Crystal; Space group; Case; Theory; Remark; Result
hydroxylated monoclinic HfO2(-111), with 2.3 terminal OH and 2.3 bridging OH per nm²; -; "surface O atom (bonded to 3 Hf, and to Zr of the adsorbate; 1.5 Å below the adsorbate-free surface's top heavy atom) beside the adsorbed product of the step O-H* + O-Zr(C5H5)(NMe2)2* → (O)2Zr(C5H5)(NMe2)* + HNMe2 (earlier: ZrCp(NMe2)3 binds at O-H and loses NMe2 as HNMe2), coverage 0.76 per nm²"; HSE06 ΔSCF on r2SCAN+rVV10 geometries; "its lab check passed, but had no case like this; the product may have lower forms"; "O 1s BE (vs. E_vac of the adsorbate-free surface, one-point calibration to experiment) 535.22 eV; binding energy offset of the oxygen 1s photoemission peak from the substrate's own peak 0.02 eV"
amorphous multicomponent oxide with In, Ga and Zn cations in a mole ratio of 1:4:1; -; 12 Zn atoms, sample 5, generated by quenching, no defect introduced; DFT-r2SCAN; "such values missed their lab check; a learned potential made the glass"; "average magnitude of the ⁶⁷Zn quadrupole coupling constant C_Q over all Zn atoms 23.6 MHz; mean absolute ⁶⁷Zn C_Q of the 7 ZnO4 sites 26.2 MHz; mean absolute ⁶⁷Zn C_Q of the 5 ZnO5 sites 19.9 MHz"
C; Fd-3m; O on C's site next to Sn on C's site, in its lowest form at each charge; DFT-r2SCAN; -; "E(+/0) - E_VBM 1.10 eV; dε(+1/0)/dP, referenced to the VBM -2 meV/GPa; pressure dependence of the (+1/0) level depth below E_C, d(E_C − E_T)/dP 7 meV/GPa"
partially F-terminated AlN(0001) (three F to every four top Al atoms); -; "surface Al atom (bonded to 3 N; 2.1 Å below the adsorbate-free surface's top heavy atom) beside intact adsorbed pyridine, surface coverage 1.00 nm⁻²"; r2SCAN+rVV10; "the slab has an unscreened polarization field; a bond of the surface opens"; "d_min(Al–N) 1.82 Å; maximum bond distance r_max(Al–N) 1.83 Å"
Al(CH₃)Cl₂(ads) → AlCl₂(ads) + CH₃(ads) on NiAl(100) with Al termination; -; -; r2SCAN+rVV10//rev-vdW-DF2; this method puts whole depositions too far uphill; reaction energy relative to isolated adsorbed species, without coadsorbate interactions 0.19 eV
amorphous multicomponent oxide with In, Ga and Zn cations in a mole ratio of 1:2:1; -; "Zn atom (bonded to 4 O; 3.53 Å from the defect) at an O vacancy holding one H (charge +1; as H on metal; the missing O was bonded to 1 In, 1 Ga and 1 Zn; nearest metals Ga at 1.8 Å, Zn at 2.3 Å, In at 2.6 Å, Ga at 3.2 Å and Zn at 3.3 Å)"; HSE06 on r2SCAN geometries; "such values missed their lab check; a learned potential made the glass"; ⁶⁷Zn quadrupolar coupling constant C_Q 23.6 MHz
pyridine adsorbed on bare anatase TiO2(001); -; associative (non-dissociative) adsorption at 0.78 nm⁻²; r2SCAN+rVV10; "the real surface's reconstruction is left out; the surface is metastable, as it has a lower form; a bond of the surface opens"; "surface deformation energy 0.55 eV; distortion energy of the adsorbate, E_dist,ads 0.03 eV; interaction energy of the deformed adsorbate and surface -2.13 eV; E_c^nl contribution to E_ads -0.25 eV"
bixbyite Y₂O₃; -; V_O–F_O center, charge 0, spin 1/2, about C1 symmetry, nucleus: Y with 6 O at 2.24 to 2.36 Å, 3.76 Å from the atom with the most spin; PBEsol on HSE06 geometries; -; integrated spin magnetization in the atom's Voronoi volume 0.091 electrons
cubic BN; -; Mg_B–C_B center, charge -1, spin 1/2, about C1 symmetry, nucleus: B with 4 N at 1.50 to 1.58 Å, 2.36 Å from the atom with the most spin; DFT-HSE06; this charge is never the stable one; "¹¹B quadrupolar coupling constant C_Q -0.42 MHz; EFG asymmetry parameter η 0.59; integrated spin magnetization in the atom's Voronoi volume 0.022 electrons; spin-up minus spin-down s occupation in the atom's PAW sphere 0.005 electrons; p contribution to the site's PAW-sphere spin magnetisation 0.012 electrons"
reaction SiH3Cl* → SiH3* + Cl* on Si-terminated tetragonal MoSi2(112) precovered with 3.6 (Cp) per nm²; -; periodic surface cell of 1.65 square nanometres; rev-vdW-DF2; "not checked against measurements; the layer rearranges into a higher form than its reference, and a lower one may exist; the search may have missed a lower arrangement of the layer"; reaction energy relative to isolated adsorbed species, without coadsorbate interactions -0.33 eV
GeCl₃(OSiH₃) → GeCl₂(OSiH₃) + Cl (gas phase); -; -; CCSD(T)//ωB97X-D3(BJ); not checked against measurements; bond dissociation energy (BDE) at 0 K 3.95 eV
4H-SiC; -; F_C–C_Si center, Si_h–C_k site pair, total magnetization 1 μ_B (q = +2) and 0 μ_B (q = +1); DD-r2SCAN; "may be a broken-symmetry spin state; one vibration describes it poorly; such values missed their lab check"; "HR factor, q = +2, starting at the q = +1 geometry 18; energy of the effective phonon mode at charge +2, 1D configuration coordinate for the +2/+1 transition 32 meV; HR factor, q = +1, starting at the q = +2 geometry 11; energy of the effective phonon mode at charge +1, 1D configuration coordinate for the +2/+1 transition 41 meV; emission linewidth at 0 K for hole capture by the +1 charge state 0.30 eV"
SiF₄ adsorbed on silicon-terminated Mo₃Si(110) after deposition of 14.8 at./nm² of silicon; -; periodic surface cell of 1.35 square nanometres; rev-vdW-DF2; the layer has a lower arrangement that the search missed; length of the longest F-Si bond within the adsorbed species 1.58 Å
zincblende InSb; -; Ag_In; DD-RSH-CAM; "a further charge may be stable; a charge may not be stable; this method missed its lab check"; lowest value of q among the stable charge states -2 e
Ta(CH3)3(NH2)Cl2 adsorbed on N-terminated ε-TaN(10-11); -; -; r2SCAN+rVV10//rev-vdW-DF2; "the same calculation in rev-vdW-DF2 missed its lab check; a bond is so stretched that an adsorbate may be little more than its pieces; a pose with a barely broken bond is lower; some starts fell apart, so it may be short-lived"; formation energy relative to Ta(s), CH₄(g), HCl(g), NH₃(g) and H₂(g) -3.27 eV
a bilayer of WSSe (Se-W-S from the bottom) on WSSe (S-W-Se from the bottom) in AbA BcB stacking; -; at -2% biaxial strain, sites lettered from the bottom, anions in capitals; DFT (LDA); not checked against measurements; "energy of the valence band top measured from the vacuum level above -5.970 eV; CB edge position vs. top vacuum level -4.539 eV"
amorphous indium gallium oxide with an atomic In:Ga ratio of 2:1; -; "O atom (bonded to 2 In and 1 Ga; to 3 In and 1 Ga without the defect; 3.68 Å from the defect) at an O vacancy holding two H (charge +2; as one H on metal and a hydroxyl; the missing O was bonded to 2 In and 1 Ga; nearest metals Ga at 1.9 Å, In at 2.2 Å, In at 2.2 Å, In at 3.4 Å and In at 3.7 Å)"; DFT-r2SCAN; "such values missed their lab check; a learned potential made the glass"; "¹⁷O QCC (C_Q) 4.28 MHz; EFG asymmetry parameter η 0.53"
N2O adsorbed on hydroxylated rutile SnO2(110), with 4.7 terminal OH and 4.7 bridging OH per nm²; -; coverage 0.78 per nm², intact; r2SCAN+rVV10; "not checked against measurements; depends on the slab's thickness"; adsorption energy E_ads (negative = exothermic) -0.29 eV
AlH₂(N(CH₃)₃)* → AlH₂* + N(CH₃)₃* on the Pt(111) surface; -; -; harmonic transition-state theory on r2SCAN+rVV10//rev-vdW-DF2; "the same calculation in rev-vdW-DF2 missed its lab check on barriers; a bond is so stretched that an adsorbate may be little more than its pieces; the path may rise further; only an estimate, as no saddle converged; further bonds break past the saddle"; log10 of the reverse rate constant in s⁻¹ at 300 °C, per site at unit coverages -20.0
Ta₅N₆; P6₃/mcm, #193; Be_Ta, energetically preferred site among the inequivalent ones; DFT-r2SCAN; "not checked against measurements; the ideal crystal is unstable in this method"; Be impurity formation energy, referenced to bulk Be and bulk Ta -0.12 eV
zinc blende GaN with Sr on 4.17% of the cation sites and Si on 4.17% of the cation sites; -; stress-free, one quasi-random Ga44Sr2Si2N48 cell; r2SCAN+rVV10; -; "effective coordination number of gallium 4.0; average bond length of Ga 1.948 Å; effective coordination number of silicon 4.0; average bond length of Si 1.779 Å; effective coordination number of strontium 4.0; average bond length of Sr 2.324 Å"
hydrogen-terminated Si(111) surface with one H atom bonded to each topmost Si; -; reaction Si-H* + SiH(NMe2)3 → Si-SiH(NMe2)2* + HNMe2 (ligand exchange on a hydrogen-ended surface), computational cell spanning 1.15 nm^2; HSE06-D3(BJ)//r2SCAN+rVV10; "its k-points omit Γ, so the gap may be too wide; the saddle covers only part of the step"; calculated thin-slab E_g at the TS including surface states 1.85 eV
unpassivated tetragonal W₂N(001) slab with the β-Mo₂N structure; -; ordered monolayer of the amine C8H19N (R-NH2 → RNH2*, R = octyl); BEEF-vdW on rev-vdW-DF2 geometries; "not checked against measurements; the uncoated surface has a lower, rebuilt form; a small difference, which magnifies errors"; differential reaction energy per molecule from 3.64 to 5.46 molecules/nm² (negative = favorable) -1.0 eV
the reaction Al(Me-amd)Cl* → AlCl* + Me-amd* on Al/Cu-terminated η2-CuAl(001) (axes b < c < a); -; Me-amd: N,N'-dimethylacetamidinate; r2SCAN+rVV10//rev-vdW-DF2; "the same calculation in rev-vdW-DF2 missed its lab check; the saddle has no imaginary mode on a rigid slab"; E_a from the adsorbed reactant 1.12 eV
H₂ adsorbed on (110)-oriented, Al/Co-terminated CoAl after predeposition of 14.3 Al atoms per nm²; -; periodic surface cell of 0.91 square nanometres; rev-vdW-DF2; an adsorbed state may be short-lived; "net atoms-in-molecules (AIM) charge of the adsorbate -0.02 e; adsorption-induced work function change 0.00 eV; highest harmonic wavenumber of the adsorbate 4262 cm^-1"
PtAl2; Fm-3m; free-standing 0.76 nm diameter [110] nanowire, 11 atoms per repeat, as Al7Pt4; PBEsol on rescaled r2SCAN geometries; "this method missed its lab check on elements' work functions; run without spin, though it may be magnetic"; workfunction ϕ 4.28 eV
Sc(acac)3 adsorbed on Al/Sc-terminated Al3Sc(111) precovered with 2.5 CH3CH(CH2)CH3 per nm²; -; 2.03 nm² cell, acac: acetylacetonate; r2SCAN+rVV10//rev-vdW-DF2; the same calculation in rev-vdW-DF2 missed its lab check on clean surfaces; "E_ads (negative if bound) -2.56 eV; change in adsorbate binding energy from the clean surface (positive = weakened, negative = strengthened) 0.54 eV"
cubic InP; F4̄3m, #216; Ga_P, charge +3, spin 1/2, about Cs symmetry, nucleus: In with 4 P at 2.54 to 2.58 Å, 6.51 Å from the atom with the most spin, mean of 2 alike; DFT-HSE06; "this charge is never the stable one; the isotropic part lacks core polarization"; "Fermi contact hyperfine parameter a of ¹¹⁵In 14.0 MHz; axial component of the ¹¹⁵In hyperfine tensor, (A∥ − a_iso)/2 4.29 MHz"
amorphous multicomponent oxide with In, Ga and Zn cations in a mole ratio of 2:3:1; -; "O atom (bonded to 1 In, 1 Ga and 1 Zn; 3.75 Å from the defect) at an O vacancy holding two H (charge +2; as one H on metal and a hydroxyl; the missing O was bonded to 1 In and 2 Ga; nearest metals Ga at 1.9 Å, In at 2.1 Å, Ga at 2.5 Å, In at 3.1 Å and Ga at 3.5 Å)"; HSE06 on r2SCAN geometries; "such values missed their lab check; a learned potential made the glass; the sign means little, as η is near 1"; ¹⁷O QCC (C_Q) 4.14 MHz
amorphous In-Ga oxide (In:Ga = 1:1); -; "O atom (bonded to 1 In and 2 Ga; 3.40 Å from the defect) at an O vacancy holding two H (charge 0; as two H on metals; the missing O was bonded to 3 In and 1 Ga; nearest metals In at 1.9 Å, In at 2.1 Å, Ga at 2.4 Å, In at 2.5 Å and In at 3.9 Å)"; LAK on r2SCAN geometries; "such values missed their lab check; a learned potential made the glass"; ¹⁷O QCC (C_Q) 5.06 MHz
orthorhombic Sb₂Se₃; -; Moᵢ, chemical potentials referenced to the elemental phases; DFT-HSE06; "a lower state may be missing; a hybrid suits this metal reservoir poorly; not checked against measurements"; defect formation energy of the -4 charge state for E_F at the valence band edge 6.31 eV
wurtzite GaN; P6₃mc, #186; Mn_Ga–In_Ga center, charge 0, spin 2, about Cs symmetry, nucleus: In with 4 N at 2.10 to 2.14 Å, part of the defect, 3.18 Å from the atom with the most spin; PBEsol on HSE06 geometries; -; "e²Qq/h of ¹¹⁵In -52.0 MHz; integrated spin magnetization in the atom's Voronoi volume 0.007 electrons"